When La3Mg4Si4 [Immm] is calculated with r2SCAN, the density is 4.01 g/cm³, the energy above competing phases is 41 meV/atom, the cohesive energy is 3.92 eV/atom and the states at Fermi level is 0.47 per eV per atom.
We ran r2SCAN on RuIr5 [No. 65] and found that its density is 20.89 g/cm³, its energy above competing phases is -4 meV/atom, its cohesive energy is 7.02 eV/atom and its states at Fermi level is 0.76 per eV per atom.
When Ta5GeSi2 [No. 140] is calculated with r2SCAN, the density is 13.41 g/cm³, the energy above competing phases is -21 meV/atom, the cohesive energy is 7.23 eV/atom and the states at Fermi level is 0.35 per eV per atom.
When Tm3Mg2Al [No. 65] is calculated with r2SCAN, the density is 6.53 g/cm³, the energy above competing phases is 6 meV/atom and the states at Fermi level is 0.73 per eV per atom.
We ran r2SCAN+rVV10 on InSb4Te7 [No. 164] and found that its density is 6.43 g/cm³, its energy above competing phases is 19 meV/atom, its cohesive energy is 2.78 eV/atom and its states at Fermi level is 0.26 per eV per atom.
We ran r2SCAN+rVV10 on Ge2Se3 [No. 14] and found that its density is 4.89 g/cm³, its energy above competing phases is 37 meV/atom and its cohesive energy is 3.49 eV/atom.
We ran r2SCAN on SrLa2O4 [No. 62] and found that its density is 6.12 g/cm³, its energy above competing phases is 43 meV/atom and its cohesive energy is 6.44 eV/atom.
We ran r2SCAN on Hf2NiSi2 [No. 12] and found that its density is 10.14 g/cm³, its energy above competing phases is -2 meV/atom, its cohesive energy is 6.24 eV/atom and its states at Fermi level is 0.56 per eV per atom.
When GdIrCu [No. 74] is calculated with r2SCAN+rVV10, the density is 13.48 g/cm³, the energy above competing phases is -18 meV/atom, the cohesive energy is 5.90 eV/atom and the states at Fermi level is 0.47 per eV per atom.
When BaAg3Te3 [No. 176] is calculated with r2SCAN, the density is 5.82 g/cm³, the energy above competing phases is 75 meV/atom, the cohesive energy is 3.11 eV/atom and the states at Fermi level is 0.54 per eV per atom.
When LiBa2ReN4 [No. 11] is calculated with r2SCAN, the density is 6.30 g/cm³, the energy above competing phases is -133 meV/atom and the cohesive energy is 5.02 eV/atom.
When Zr2MnFe3 [R-3m] is calculated with r2SCAN, the density is 7.41 g/cm³, the energy above competing phases is 5 meV/atom, the cohesive energy is 4.95 eV/atom and the states at Fermi level is 0.34 per eV per atom.